- amorphous InGaZnO4 with a low mass density of 5.53 g cm⁻³, O atom (bonded to 2 Ga and 1 Zn at 1.86 to 1.95 Å), quenched structure 6, no defects: LAK on r²SCAN geometries (remark: such values missed their lab check; a learned potential made the glass) C_Q (e²qQ/h) of ¹⁷O 4.32 MHz
- a-SiO2 functionalized with OH at 4.1 groups/nm², O atom (in C7H6O; bonded to C, and to Si of the surface; accepting an H bond from O) of reacted benzaldehyde (inserted into a surface Si-O bond), coverage = 0.69/nm2: PBEsol ΔSCF on r²SCAN+rVV10 geometries (remark: its lab check passed, but had no case like this; one small patch, and a learned potential made the glass; the surface is metastable, as it has a lower form; other products may be lower) BE(O 1s) relative to E_vac of the surface prior to adsorption (single-line experimental calibration) 538.45 eV, O 1s relative binding energy (substrate line set to zero) 0.29 eV
- elementary step cyclo[C(C(C)(CH3))CHCHC(C)CHCH]* + O* -> cyclo[C(C(C)(CH3))CHCC(C)CHCH]* + OH* on the Ru(10-11) surface: rev-vdW-DF2 (remark: this method missed its lab check) activation energy relative to the separately adsorbed reactants 1.64 eV
- Mo(110), with half a layer of O in threefold hollows (2×1), one impact of a neutral 25 eV Ar atom, incident along the normal, aimed at a point 0.1 Å from the highest Mo atom, on a line that passes 1.77 Å from O 1.1 Å above the top and 1.78 Å from O 1.1 Å above the top, slab at 0 K, depths below the host's highest atom, negative above it: r²SCAN molecular dynamics (remark: one trajectory, not a mean) Ek(slab) after 144.2 fs 4.82 eV, Ek(slab) after 311.1 fs 5.62 eV
- (110)-oriented silicon with hydrogen surface termination outside the reaction site, cell's unreacted Si-H bonds (8, held in place) around the step SiH3Cl(g) → SiH3* + Cl* (at two bonded surface atoms (bare Si and bare Si)), lateral cell size 1.3 nm²: PBEsol Born charges (remark: not checked against measurements; the product may have lower forms; rough, from few k-points) total IR intensity of their stretching modes after the reaction step (electric field normal to the surface) 43 km/mol
- bixbyite indium oxide (Ia-3, no. 206), indium-site antimony, indium site of S6 point symmetry, defect with charge +2 e: DFT-HSE06 Sb-O bond length (6 nearest O atoms) 2.00 Å, Sb–O stretching force constant for the 6 nearest O neighbors 9.4 eV/Å²
- bare W(110), triethylaluminium adsorbed on a full inhibitor layer of aniline (bound by aniline → C6H6N* + ½ H2; 2.0 per nm²), less one molecule per cell,, 1.48 nm² cell: r²SCAN+rVV10 shortest distance from the molecule's C to the surface's W 2.44 Å, shortest distance from the molecule's Al to the surface's W 2.68 Å, precursor Al height relative to the top of the undisturbed layer (highest heavy atom) -0.2 Å
- Al(CH3)3 on Al/Ni-terminated NiAl(110) with preadsorbed Cp (1.8 nm⁻²), simulation cell of 1.64 nm² in the surface plane: rev-vdW-DF2 (remark: this method missed its lab check on clean surfaces) E_ads (negative if bound) -0.89 eV
- dissociation of adsorbed CCCHCHCC into adsorbed CCCHCCC and H on the Al/Ir-terminated IrAl(110) surface: rev-vdW-DF2 (remark: a much lower path may exist) transition-state C–H bond length for the bond being broken 1.51 Å, transition-state imaginary-mode wavenumber with immobile slab atoms, sign dropped 883 cm⁻¹, net Bader charge of the adsorbate at the transition state -1.99 e, ZPVE correction to the forward barrier height -0.19 eV
- gas-phase silylation Pt(CH3)2(cod) + SiH4 → Pt(SiH3)(CH3)(cod) + CH4, cod: 1,5-cyclooctadiene: transition-state theory with Eckart tunneling on r²SCAN-D4//ωB97X-D3(BJ) (remark: not checked against measurements) log10 of the bimolecular rate constant in cm³/(molecule·s) at 100 °C (high-pressure limit) -23.8, log10 of the bimolecular rate constant in cm³/(molecule·s) at 200 °C (high-pressure limit) -21.8, log10 of the bimolecular rate constant in cm³/(molecule·s) at 300 °C (high-pressure limit) -20.4, log10 of the bimolecular rate constant in cm³/(molecule·s) at 400 °C (high-pressure limit) -19.4
- BH2OC(CH3)(CHC(CH3)(O))* → acac* + BH2* on Ir(211), acac: acetylacetonate: harmonic transition-state theory on RPBE//rev-vdW-DF2 (remark: a bond is so stretched that an adsorbate may be little more than its pieces; the barrier may be far too high, as the path may not begin at the reactant's lowest pose; the saddle is mainly another motion than the bond's breaking; further bonds break past the saddle) decadic logarithm of the forward rate coefficient in s⁻¹ at 200 °C 2.8, decadic logarithm of the forward rate coefficient in s⁻¹ at 300 °C 4.5, decadic logarithm of the forward rate coefficient in s⁻¹ at 400 °C 5.6
- (0001) face of beta-Si3N4 carrying 6.0 NH2 and 6.0 NH groups per square nanometer, etch step (*N)2(*NH)SiBr + H2O(g) → (*N)2SiBr(OH)···*NH2 (H2O adding across the Si-N back bond (to *NH)), periodic slab with a lateral area of 1.50 nm²: HSE06-D3(BJ)//r²SCAN+rVV10 with a ωB97M-V cluster correction (remark: not checked against measurements; other bonds change too; the product isn't quite the equation's) energy of reaction (infinitely separated reactants to product) -1.07 eV
- amorphous Al2O3 with 7.2 F per nm², C atom (bonded to 3 H and Ga; one of 2 alike) of intact adsorbed GaMe3, coverage 0.90 per nm²: HSE06 ΔSCF on r²SCAN+rVV10 geometries (remark: its lab check passed, but had no case like this; one small patch, and a learned potential made the glass; the surface is metastable, as it has a lower form; at best metastable, as a reacted form is lower; a bond of the surface opens) BE(C 1s) relative to E_vac of the surface prior to adsorption (single-line experimental calibration) 289.98 eV
- clean Cu(111) surface, O atom (bonded to C and Hf, and to Cu of the surface; one of 2 alike) of intact adsorbed Hf(OMe)4, coverage = 1.14/nm2: r²SCAN+rVV10 d_O-C 1.42 Å, d_O-Hf 2.06 Å, O(adsorbate)-Cu(surface) bond distance 2.02 Å, height above the topmost non-hydrogen atom of the adsorbate-free surface 2.1 Å
- Cl–Ni pair (neutral atoms, isolated), lowest-energy electronic solution found, vs. two non-interacting atoms: scalar-relativistic r²SCAN (remark: not checked against measurements) interaction energy at a separation of 0.2 Å 9026.1 eV, interaction energy at a separation of 0.25 Å 5637.1 eV, interaction energy at a separation of 0.3 Å 3665.9 eV, interaction energy at a separation of 0.35 Å 2453.4 eV, interaction energy at a separation of 0.4 Å 1702.2 eV, interaction energy at a separation of 0.45 Å 1225.1 eV
- amorphous In-Ga-Sn oxide (In:Ga:Sn = 4:1:1): DD-PBE0 (remark: a learned potential made the glass; not checked against measurements; larger cells give narrower gaps) calculated Eg including tail states 2.90 eV
- bare Pnma-NiSi(010) (shortest cell edge along b), B atom (bonded to 4 H and B, and to 2 Ni of the surface) of intact adsorbed B2H6, coverage = 0.89/nm2: PBEsol ΔSCF on r²SCAN+rVV10 geometries (remark: its lab check passed, but had no case like this; the thin slab distorts; the surface is metastable, as it has a lower form; at best metastable, as a reacted form is lower; a bond of the surface opens) B 1s binding energy (referenced to the Fermi level, calibrated to one measured line) 190.58 eV
- V_O point defect at the 180° DW on (100) in o-HfO2 (Pca2_1), unflipped tetragonal distortion, zero polar-layer shift across the wall, q = 0, defect at x = 0.25, y = 0.75, z = 0.25 of the nonpolar parent cell, 3-fold O site, areal density 1/(51 Å²) on the wall: LDA on r²SCAN+rVV10 geometries (remark: not checked against measurements) absolute difference in defect energy between the two domains 0.002 eV
- RuAl (ruthenium aluminide) (Pm-3m, no. 221), germanium impurity atoms dissolved, rich limits from the elemental reference phases or the onset of spontaneous vacancy formation, neglecting secondary compound phases: PBEsol on r²SCAN geometries (remark: the same calculation in r2SCAN missed its lab check; this route is in doubt) equilibrium activation energy Q for diffusion via Ru vacancies in the Ru-rich limit, measured from its lowest-energy site 5.35 eV, equilibrium activation energy for diffusion by the Al vacancy mechanism, relative to its most stable site (Ru-rich limit) 5.65 eV, equilibrium activation energy for diffusion by the Ru vacancy mechanism, relative to its most stable site (Al-rich limit) 2.30 eV, equilibrium activation energy Q for diffusion via Al vacancies in the Al-rich limit, measured from its lowest-energy site 7.61 eV
- surface-fluorinated β-Ga2O3(010), 11.6 F nm⁻², ligand transfer F* + CCl4 → Cl* + CFCl3, which hands Cl to a top Ga atom (originally bonded to 3 F and 2 O), lateral cell area of 1.37 nm²: HSE06-D3(BJ)//r²SCAN+rVV10 (remark: r2SCAN+rVV10 missed its lab check on barriers; the saddle may be that of another motion; the surface is metastable, as it has a lower form) activation energy from the adsorbed state 0.59 eV, transition-state energy vs. reactants at infinite separation 0.00 eV, reverse reaction barrier with the products still adsorbed 0.56 eV
- the reaction Si2H6* → 2 SiH3* on Si-terminated CoSi2(111): r²SCAN+rVV10//rev-vdW-DF2 (remark: not checked against measurements; an adsorbed state has a lower form, perhaps behind a barrier) ΔE_rxn (species adsorbed separately) -1.82 eV
- the second transition state in the aqueous cleavage of the Si-N bond of Si(NH2)2F-NHSiH3 (a cluster model of silicon nitride) by water (helped by acetic acid), 3 further explicit waters, etchant at 1 mol/L, associative path; at this point: H transfer: ωB97M-V/SMD//B3LYP-D4 Si(central)–N(leaving) Wiberg index 0.77, charge of the central Si in Knizia's intrinsic atomic orbital scheme 1.80 e, net atomic charge of the leaving N from IAO population analysis -1.18 e
- dissociation of adsorbed Hf(CH3)2 into adsorbed Hf(CH2)(CH3) and H on the Hf/N-terminated HfN(100) surface: RPBE//rev-vdW-DF2 (remark: the program warned about an electronic state; the barrier may be too low, as DFT didn't follow the whole path) reaction barrier measured from the adsorbed reactant 0.75 eV
- Hf0.5Zr0.5O2:Ca (Pca2₁, 3.12% cation-site substitution, 1.56% of O sites vacant for charge balance), on a (111) polar-phase template at +3% epitaxial strain, in its own energetically favored orientation, one Zr16Hf15CaO63 quasirandom configuration: DFT-r2SCAN (remark: not checked against measurements) total energy difference with respect to the Pca2_1 ferroelectric film 0.0 meV per formula unit